Computed values

## 2H-aluminium nitride, Mg_{Al}-O_{N} complex, charge +1, spin 1/2, about Cs symmetry, nucleus: Al with 4 N at 1.87 to 1.91 Å, 1.91 Å from the atom with the most spin
DD-PBE0 on HSE06 geometries results
quadrupole coupling eQVzz/h of ²⁷Al: 5.36 MHz
net spin on the atom (in its Voronoi cell): -0.001 electrons